First-principles data

MgZnSn2O6 in R3; PBEsol; Debye temperature from elastic wave velocities: 478.6 K
bct Sn in I4/mmm; PBEsol; Debye temperature from elastic wave velocities: 152.9 K [observed: Sn (white, I41/amd): Debye temperature = 189 K]
Hf2SrBaO6 in P4/mmm; PBEsol; Debye temperature from elastic wave velocities: 498.3 K
TaZrGe2 in Pmmm; PBE; Debye temperature from elastic wave velocities: 315.6 K
MnSe in I-4m2; PBE; Debye temperature from elastic wave velocities: 196.6 K [observed: MnSe (cubic, Fm-3m): Debye temperature = 360 K]
Hf2N2S in P63/mmc; PBEsol; Debye temperature from elastic wave velocities: 388.7 K
TiMg2SiO6 in R3; LDA; Debye temperature from elastic wave velocities: 822.2 K
fcc Cu; PBE; Debye temperature from elastic wave velocities: 348.9 K [observed: Debye temperature = 315 K (fcc, 298 K)]